Simulation summary

With PBEsol on HSE06 geometries, we obtain for the Ga–C complex (Ga<sub>Al</sub>–C<sub>O</sub>) in sapphire (aluminum(III) oxide) (charge -1, spin 1/2, about C1 symmetry, nucleus: Al with 5 O at 1.87 to 2.08 Å and 1 C at 1.97 Å, 1.97 Å from the atom with the most spin) a quadrupole coupling constant C<sub>Q</sub>(²⁷Al) of -9.93 MHz and a spin-up minus spin-down electron count in the atom's Voronoi cell of 0.039 electrons. Calculations on adsorbed cyclo-CH(CH<sub>2</sub>CH<sub>3</sub>)CH<sub>2</sub>CH<sub>2</sub>CH<sub>2</sub>CH<sub>2</sub> on the (100) surface of rhodium with rev-vdW-DF2 yield a zero-point energy change on adsorption (ΔZPE) of -0.11 eV, a Bader charge on the adsorbate (net) of 0.03 e, a ΔΦ (after minus before adsorption) at one adsorbate per 1.16 nm² of -0.74 eV and a highest harmonic wavenumber of the adsorbate of 3016 cm⁻¹.